Cs2BaZn2Se3S [Cm] | r2SCAN | volume 32.9 Å³/atom